Relaxed structures from a DFT study of As on Al's site at the As core of the 30° Shockley partial in AlAs (F-43m)

They can include metastable forms and reference structures, such as a clean host or a free molecule. Learned potentials proposed many of the starting structures, and made any amorphous part.

The host after the guest has left (288 Al and 288 As atoms), relaxed in r2SCAN:
576
Lattice="21.4726 -19.6914 0.9582 20.3661 19.6914 -0.876 0 0 16.0645" pbc="T T T"
As 12.51 9.401 -0.379
Al 14.843 10.215 -0.262
Al 28.772 10.251 -0.308
As 17.215 6.135 -0.21
As 24.186 6.138 -0.169
Al 19.535 6.95 -0.173
Al 26.49 6.965 -0.22
As 19.513 9.408 -0.188
As 26.468 9.413 -0.228
Al 21.834 10.228 -0.179
As 14.87 12.687 -0.241
Al 17.205 13.5 -0.162
Al 24.157 13.51 -0.171
As 21.949 2.858 -0.089
Al 24.247 3.686 -0.108
As 21.839 12.685 -0.146
As 17.259 15.964 -0.08
As 24.182 15.965 -0.093
Al 15.214 0.394 0.01
Al 22.089 0.403 0.037
Al 19.595 16.8 -0.048
Al 26.903 -2.876 0.238
Al 13.014 -2.918 0.256
As 29.338 -6.963 0.387
As 31.685 -3.611 0.386
Al 10.755 -6.302 0.461
Al 31.666 -6.111 0.479
As 10.78 -3.9 0.467
As 8.408 -7.006 0.601
Al 6.127 -2.884 0.73
Al 34.044 -2.86 0.805
As 6.176 -0.423 0.936
Al 3.929 0.428 0.981
As 41.211 -0.425 1.054
Al 38.934 0.419 1.103
As 34.246 -0.395 1.168
As 4.233 2.879 1.213
Al 6.613 3.642 1.299
As 6.657 6.118 1.383
Al 34.573 3.781 1.469
As 34.592 6.215 1.516
Al 9.003 6.907 1.548
Al 11.343 10.241 1.606
As 11.44 2.797 1.653
As 32.256 3.044 1.668
As 13.706 6.125 1.702
Al 29.948 7.02 1.662
As 29.944 9.454 1.679
As 9.601 -0.633 1.773
Al 13.758 3.658 1.774
Al 27.698 3.705 1.846
As 20.71 6.136 1.843
As 27.659 6.155 1.781
Al 16.032 6.944 1.784
Al 23.021 6.957 1.838
As 16.019 9.41 1.759
As 22.996 9.411 1.825
Al 18.347 10.224 1.816
Al 25.309 10.234 1.788
As 18.361 12.686 1.848
As 25.308 12.684 1.82
As 18.465 2.862 1.886
As 25.412 2.861 1.907
Al 20.773 3.68 1.906
Al 20.687 13.508 1.87
As 20.728 15.967 1.95
Al 23.051 16.805 1.934
As 30.122 -0.426 2.027
Al 11.804 0.367 2.003
Al 18.63 0.408 2.036
Al 25.554 0.408 2.032
As 16.347 -0.421 2.053
As 23.26 -0.423 2.057
Al 32.264 0.674 2.109
As 18.746 -16.813 2.194
Al 21.071 -15.981 2.164
As 21.14 -13.521 2.242
As 21.085 -3.691 2.186
Al 16.45 -2.876 2.191
Al 23.396 -2.878 2.191
Al 16.541 -12.675 2.303
Al 23.469 -12.705 2.257
As 16.536 -10.227 2.333
As 23.491 -10.243 2.282
Al 18.851 -9.414 2.285
Al 25.822 -9.44 2.332
As 18.827 -6.961 2.27
As 25.813 -6.973 2.301
Al 14.195 -6.168 2.331
Al 21.142 -6.148 2.252
As 14.164 -3.718 2.271
As 28.102 -3.693 2.284
Al 30.427 -2.868 2.337
Al 28.141 -6.162 2.372
Al 9.596 -3.02 2.421
As 30.494 -10.296 2.466
Al 11.908 -9.468 2.45
As 11.909 -7.043 2.467
As 32.836 -6.962 2.515
Al 7.255 -6.184 2.626
Al 35.18 -6.18 2.718
As 7.266 -3.741 2.695
As 35.236 -3.709 2.798
Al 37.594 -2.899 2.898
Al 7.551 0.331 2.899
As 2.77 -0.422 2.957
Al 0.503 0.423 3.01
As 37.806 -0.439 3.104
Al 35.54 0.408 3.164
As 7.832 2.785 3.293
As 35.677 2.871 3.431
Al 33.436 7.029 3.545
Al 10.201 3.565 3.61
As 10.183 6.061 3.582
As 12.513 9.408 3.638
Al 31.104 3.856 3.686
As 31.106 6.275 3.67
Al 12.508 6.924 3.688
Al 28.78 10.258 3.704
As 14.961 2.856 3.819
As 28.867 2.881 3.848
As 17.217 6.137 3.807
As 24.19 6.14 3.847
Al 19.537 6.951 3.844
Al 26.494 6.974 3.794
As 19.517 9.411 3.827
As 26.472 9.423 3.787
Al 14.846 10.222 3.758
Al 21.837 10.231 3.836
As 14.869 12.695 3.78
Al 24.164 13.517 3.84
As 21.945 2.859 3.928
Al 17.276 3.677 3.875
Al 24.245 3.685 3.908
As 21.845 12.689 3.867
Al 17.206 13.503 3.86
As 17.26 15.968 3.949
As 24.2 15.971 3.91
Al 15.154 0.401 4.03
Al 28.959 0.42 4.025
Al 19.599 16.802 3.976
As 12.879 -0.437 4.081
As 19.786 -0.415 4.066
As 26.69 -0.428 4.072
Al 22.085 0.404 4.052
As 22.209 -16.809 4.163
Al 17.621 -15.978 4.221
Al 24.553 -15.986 4.182
As 17.604 -3.688 4.215
As 24.579 -3.699 4.221
Al 19.907 -2.87 4.182
As 17.674 -13.521 4.296
As 24.624 -13.524 4.263
Al 19.994 -12.699 4.261
Al 26.97 -12.734 4.337
As 26.996 -10.26 4.35
As 20.006 -10.241 4.289
Al 22.328 -9.427 4.288
As 15.35 -6.961 4.344
As 22.311 -6.967 4.268
Al 24.633 -6.16 4.295
Al 17.659 -6.141 4.277
Al 12.98 -2.891 4.261
Al 26.895 -2.881 4.26
Al 15.375 -9.408 4.351
As 29.34 -6.965 4.402
As 31.696 -3.619 4.4
As 13.064 -10.227 4.458
Al 29.331 -9.451 4.452
Al 10.734 -6.202 4.462
Al 31.669 -6.119 4.495
As 10.717 -3.773 4.45
As 8.412 -6.994 4.612
Al 6.149 -2.867 4.736
Al 34.066 -2.889 4.802
As 6.233 -0.409 4.863
Al 3.97 0.422 4.946
As 41.211 -0.424 5.101
Al 32.228 0.678 5.092
As 34.364 -0.44 5.16
Al 38.926 0.416 5.152
As 4.249 2.875 5.215
Al 6.633 3.628 5.294
As 6.664 6.11 5.385
Al 34.585 3.778 5.457
As 34.596 6.214 5.524
Al 9.007 6.908 5.559
Al 11.345 10.243 5.624
As 9.457 -0.553 5.737
As 11.435 2.804 5.681
As 32.277 3.026 5.651
As 13.706 6.128 5.72
Al 29.947 7.04 5.7
As 29.94 9.476 5.707
Al 13.747 3.66 5.796
Al 27.695 3.714 5.844
As 27.659 6.166 5.799
Al 16.032 6.945 5.801
As 16.023 9.411 5.775
As 22.997 9.412 5.841
Al 18.351 10.225 5.832
Al 25.31 10.239 5.804
As 25.308 12.688 5.834
As 18.458 2.862 5.906
As 25.41 2.864 5.924
Al 20.769 3.678 5.924
As 20.709 6.136 5.86
Al 23.021 6.958 5.854
As 18.371 12.687 5.863
Al 20.698 13.511 5.885
Al 23.083 16.81 5.945
As 30.237 -0.386 6.018
As 20.753 15.971 5.964
As 16.293 -0.411 6.078
As 23.249 -0.423 6.079
Al 11.636 0.353 6.054
Al 18.594 0.407 6.053
Al 25.538 0.41 6.065
As 18.746 -16.815 6.215
Al 21.073 -15.984 6.184
As 21.081 -3.692 6.201
Al 16.419 -2.865 6.21
Al 23.392 -2.879 6.209
As 21.142 -13.524 6.261
Al 16.543 -12.673 6.317
Al 23.471 -12.706 6.274
As 16.537 -10.225 6.347
As 23.495 -10.243 6.298
Al 18.852 -9.413 6.3
Al 25.825 -9.436 6.345
As 18.826 -6.96 6.284
As 25.82 -6.969 6.315
Al 21.14 -6.148 6.268
As 14.122 -3.687 6.293
As 28.118 -3.681 6.297
Al 30.444 -2.84 6.34
Al 28.149 -6.154 6.387
Al 14.174 -6.137 6.351
Al 9.545 -2.852 6.437
As 30.496 -10.295 6.481
Al 11.889 -9.402 6.473
As 11.867 -6.957 6.491
As 32.836 -6.96 6.535
Al 7.252 -6.171 6.636
Al 35.178 -6.172 6.74
As 7.264 -3.737 6.704
As 35.224 -3.696 6.831
Al 37.582 -2.888 6.921
Al 7.546 0.37 6.871
As 2.857 -0.418 6.969
Al 0.572 0.417 7.025
As 37.735 -0.421 7.14
Al 35.457 0.464 7.228
As 7.809 2.818 7.318
As 35.661 2.907 7.453
Al 33.433 7.024 7.549
Al 10.182 3.579 7.62
As 10.179 6.072 7.601
Al 31.103 3.776 7.685
As 31.12 6.217 7.677
Al 12.507 6.924 7.706
As 12.514 9.408 7.655
Al 28.775 10.283 7.724
As 14.948 2.856 7.84
As 17.213 6.135 7.825
Al 26.492 6.978 7.812
As 19.517 9.411 7.844
As 26.473 9.429 7.804
Al 14.848 10.22 7.772
As 14.875 12.691 7.792
As 21.945 2.859 7.944
As 28.849 2.896 7.857
Al 17.267 3.674 7.895
Al 24.245 3.689 7.925
As 24.188 6.143 7.864
Al 19.534 6.951 7.861
Al 21.838 10.234 7.853
As 21.851 12.693 7.886
Al 17.212 13.504 7.871
Al 24.172 13.522 7.86
As 24.216 15.979 7.936
Al 29.029 0.459 7.994
As 17.272 15.968 7.954
Al 19.612 16.802 7.985
As 12.783 -0.419 8.132
As 19.775 -0.417 8.071
As 26.748 -0.417 8.071
Al 15.085 0.401 8.068
Al 22.072 0.404 8.066
As 22.227 -16.812 8.175
Al 17.62 -15.975 8.24
Al 24.569 -15.992 8.188
As 17.593 -3.689 8.221
As 24.587 -3.695 8.233
Al 19.898 -2.872 8.194
As 17.675 -13.518 8.31
As 24.632 -13.529 8.277
Al 19.996 -12.699 8.276
Al 26.975 -12.732 8.339
As 20.01 -10.24 8.303
Al 22.331 -9.426 8.303
As 15.343 -6.959 8.349
As 22.315 -6.966 8.281
Al 24.637 -6.157 8.308
Al 17.653 -6.142 8.288
Al 12.936 -2.865 8.297
Al 26.905 -2.875 8.27
As 26.997 -10.259 8.36
Al 15.371 -9.408 8.361
As 29.34 -6.964 8.418
As 31.686 -3.612 8.418
As 13.057 -10.224 8.454
Al 29.332 -9.449 8.466
Al 10.693 -6.099 8.502
Al 31.667 -6.112 8.512
As 10.633 -3.644 8.509
As 8.401 -6.969 8.633
Al 6.176 -2.878 8.755
Al 34.044 -2.861 8.838
As 6.358 -0.421 8.892
Al 4.064 0.413 8.976
As 41.239 -0.425 9.093
Al 38.955 0.418 9.14
As 34.243 -0.397 9.202
As 4.254 2.874 9.233
Al 6.615 3.671 9.304
As 6.659 6.141 9.4
Al 34.574 3.781 9.496
As 34.593 6.216 9.536
Al 9.006 6.916 9.579
Al 11.346 10.245 9.64
As 11.403 2.79 9.696
As 32.256 3.045 9.698
As 13.697 6.116 9.74
Al 29.949 7.033 9.692
As 29.941 9.471 9.709
Al 13.727 3.643 9.815
As 27.661 6.162 9.812
Al 16.025 6.94 9.819
As 16.019 9.408 9.792
Al 18.348 10.225 9.848
Al 25.31 10.241 9.822
As 18.457 2.86 9.921
As 25.414 2.863 9.937
Al 20.768 3.678 9.939
Al 27.699 3.71 9.876
As 20.708 6.136 9.877
Al 23.02 6.958 9.871
As 22.997 9.413 9.858
As 18.368 12.689 9.88
As 25.311 12.692 9.857
Al 20.696 13.513 9.901
As 20.75 15.974 9.982
Al 23.081 16.813 9.964
As 16.3 -0.417 10.076
As 23.261 -0.423 10.078
As 30.122 -0.426 10.058
Al 18.597 0.405 10.059
Al 25.554 0.409 10.059
Al 32.262 0.675 10.14
As 18.756 -16.815 10.225
Al 21.083 -15.986 10.194
As 21.084 -3.692 10.209
Al 16.416 -2.87 10.219
Al 23.395 -2.879 10.219
Al 11.591 0.348 10.164
As 21.146 -13.526 10.274
Al 16.542 -12.674 10.331
Al 23.475 -12.709 10.286
As 23.495 -10.246 10.313
Al 18.853 -9.414 10.312
As 18.828 -6.961 10.292
As 25.816 -6.975 10.331
Al 21.142 -6.148 10.28
As 14.118 -3.696 10.296
As 28.103 -3.693 10.315
As 16.537 -10.227 10.355
Al 25.825 -9.441 10.359
Al 28.142 -6.163 10.403
Al 14.174 -6.144 10.361
Al 30.428 -2.868 10.369
As 30.496 -10.288 10.499
Al 11.888 -9.405 10.468
As 11.865 -6.959 10.479
As 32.839 -6.959 10.549
Al 9.562 -2.845 10.63
Al 7.256 -6.167 10.668
As 7.271 -3.728 10.746
Al 35.183 -6.178 10.75
As 35.239 -3.708 10.83
Al 37.598 -2.898 10.928
As 2.866 -0.413 10.972
Al 0.571 0.416 11.034
Al 7.49 0.401 10.961
As 37.808 -0.438 11.131
Al 35.541 0.409 11.191
As 9.648 -0.525 11.276
As 7.768 2.852 11.327
As 35.68 2.872 11.458
Al 10.153 3.567 11.633
As 10.172 6.065 11.62
Al 33.435 7.027 11.557
Al 31.103 3.855 11.715
As 31.105 6.274 11.697
Al 12.5 6.918 11.723
As 12.511 9.404 11.672
Al 28.779 10.255 11.74
As 17.212 6.133 11.841
Al 26.494 6.973 11.826
As 26.471 9.421 11.82
Al 14.844 10.219 11.79
As 14.87 12.693 11.812
As 14.952 2.841 11.854
As 28.867 2.881 11.877
Al 17.266 3.673 11.91
Al 24.246 3.685 11.939
As 24.19 6.139 11.878
Al 19.533 6.949 11.877
As 19.514 9.409 11.859
Al 21.835 10.231 11.869
As 21.845 12.689 11.902
Al 17.206 13.503 11.89
Al 24.164 13.518 11.878
As 21.948 2.858 11.957
As 17.262 15.968 11.978
As 24.201 15.975 11.958
Al 19.602 16.803 12.002
As 19.795 -0.417 12.073
As 26.688 -0.429 12.1
Al 15.168 0.388 12.099
Al 22.091 0.403 12.072
Al 28.958 0.42 12.055
As 22.223 -16.813 12.194
Al 17.625 -15.979 12.25
Al 24.565 -15.994 12.205
As 17.605 -3.693 12.225
As 24.579 -3.701 12.249
Al 19.907 -2.872 12.204
As 12.897 -0.444 12.166
As 17.676 -13.521 12.323
As 24.63 -13.529 12.293
Al 19.997 -12.7 12.289
As 20.007 -10.242 12.317
Al 22.329 -9.428 12.318
As 22.311 -6.969 12.296
Al 24.634 -6.162 12.325
Al 17.66 -6.145 12.298
Al 12.978 -2.892 12.328
Al 26.895 -2.882 12.29
Al 26.97 -12.725 12.361
As 26.995 -10.253 12.381
As 13.064 -10.23 12.45
Al 15.377 -9.413 12.371
As 15.352 -6.967 12.354
As 29.34 -6.962 12.435
As 31.697 -3.617 12.432
Al 29.331 -9.447 12.484
Al 10.732 -6.204 12.54
Al 31.669 -6.117 12.527
As 10.709 -3.778 12.576
As 8.41 -6.997 12.652
Al 6.154 -2.875 12.778
Al 34.066 -2.887 12.833
As 6.27 -0.412 12.945
Al 3.998 0.419 13.022
As 41.224 -0.422 13.108
Al 32.225 0.677 13.12
As 34.363 -0.438 13.188
Al 38.935 0.418 13.171
As 4.237 2.878 13.26
Al 6.599 3.675 13.328
As 6.653 6.143 13.425
Al 34.584 3.777 13.482
As 34.594 6.213 13.543
Al 9.002 6.914 13.594
As 11.386 2.755 13.705
As 32.276 3.025 13.679
Al 29.945 7.025 13.73
As 29.942 9.458 13.736
Al 11.344 10.244 13.656
Al 13.723 3.619 13.826
As 13.689 6.097 13.753
As 27.656 6.158 13.829
Al 16.019 6.929 13.833
As 16.015 9.398 13.807
Al 25.306 10.228 13.838
As 18.468 2.861 13.933
Al 27.694 3.708 13.875
As 20.709 6.136 13.891
Al 23.021 6.955 13.885
As 22.993 9.408 13.873
Al 18.344 10.217 13.864
As 18.364 12.68 13.895
As 25.299 12.676 13.873
Al 20.689 13.506 13.917
As 30.235 -0.387 14.049
As 25.41 2.86 13.954
Al 20.775 3.68 13.954
As 20.736 15.966 13.997
Al 23.061 16.808 13.982
As 16.377 -0.428 14.093
As 23.25 -0.425 14.106
Al 11.599 0.309 14.136
Al 18.651 0.408 14.077
Al 25.539 0.407 14.094
As 18.748 -16.814 14.245
Al 21.077 -15.985 14.212
As 21.082 -3.693 14.226
Al 16.453 -2.882 14.237
Al 23.393 -2.88 14.237
As 21.143 -13.524 14.291
Al 16.542 -12.676 14.344
Al 23.473 -12.707 14.303
As 23.494 -10.244 14.33
Al 18.852 -9.415 14.328
As 18.826 -6.962 14.309
As 25.819 -6.97 14.349
Al 21.141 -6.149 14.296
As 14.167 -3.727 14.312
As 28.117 -3.68 14.329
As 16.536 -10.228 14.371
Al 25.825 -9.438 14.38
Al 14.199 -6.173 14.378
Al 28.147 -6.153 14.42
Al 30.443 -2.84 14.372
As 30.494 -10.29 14.516
Al 11.908 -9.471 14.487
As 11.913 -7.049 14.497
As 32.835 -6.959 14.567
Al 9.563 -3.024 14.638
Al 7.246 -6.201 14.678
Al 35.177 -6.172 14.771
As 7.239 -3.763 14.761
As 35.222 -3.696 14.862
Al 37.579 -2.886 14.948
As 2.815 -0.419 15
Al 0.54 0.421 15.05
Al 7.345 0.403 15.025
As 37.733 -0.419 15.159
As 9.535 -0.627 15.254
Al 35.455 0.468 15.254
As 7.772 2.835 15.346
As 35.658 2.911 15.484
As 10.172 6.058 15.633
Al 33.44 6.999 15.581
Al 10.169 3.562 15.652
Al 31.103 3.768 15.717
As 31.121 6.207 15.709
Al 12.501 6.916 15.735
As 14.964 2.845 15.864
As 28.847 2.892 15.89
Al 17.277 3.675 15.921
Al 29.027 0.456 16.027
As 12.962 -0.465 16.094
As 19.799 -0.419 16.109
As 26.744 -0.419 16.105
As 22.215 -16.81 16.212
Al 24.556 -15.986 16.23
Al 19.915 -2.874 16.227
Al 17.617 -15.973 16.269
As 17.671 -13.516 16.342
As 24.626 -13.524 16.312
Al 19.993 -12.697 16.306
As 20.005 -10.238 16.335
Al 22.328 -9.425 16.334
As 22.312 -6.965 16.313
Al 17.665 -6.15 16.321
Al 24.635 -6.157 16.342
As 17.615 -3.698 16.254
As 24.584 -3.694 16.266
Al 26.969 -12.731 16.389
As 26.995 -10.258 16.401
Al 15.378 -9.425 16.394
As 15.36 -6.978 16.383
As 13.069 -10.258 16.486
Al 29.33 -9.448 16.502
